Simulation summary

## LuCoO3 perovskite (space group Pnma), (100) surface, 5.4 Å film
DFT-r2SCAN results
ionization energy: 5.30 eV

## Ga$_{2}$Ni$_{2}$Ca (space group P4/nmm, no. 129)
PET-OMat-S (machine-learned potential) results
volume: 16.9 Å³/atom

## IrLa (space group P6$_{3}$/mmc, no. 194), (10$\bar{1}$0)-oriented surface, 7.7 Å thick
DFT-r2SCAN results
density of states within about 0.2 eV of the Fermi level: 0.441 states/eV per atom

## In$_{8}$Co (space group P$\bar{6}$2m, no. 189), (10$\bar{1}$0)-oriented surface, 13.5 Å thick
HISS results
density of states within about 0.2 eV of the Fermi level: 0.370 states/eV per atom